Calculated properties

compound & space group & case & method & remark & result \\
\hline
trigonal Cd2PI (11-20) & P3m1 & 6.5 Å film & PET-MAD-S 1.6 (machine-learned potential) & - & surface energy σ 0.31 J/m2 \\
trigonal Pd2Ge & P31m & Ga_{Ge} defect (site 1 of 2), 1 in 9 & GGA-PBEsol & - & substitution energy E_sub -0.18 eV \\
rhombohedral Na3LiNb4O12 & R3 & - & GGA-PBE & doubtful: it includes the strain energy of another functional's geometry & ΔEf -2.52 eV atom⁻¹ \\
rhombohedral GeBi2Se2Te2 & R3m & free-standing 2D crystal, 1 layer & r2SCAN+rVV10 & doubtful & electron affinity 5.48 eV \\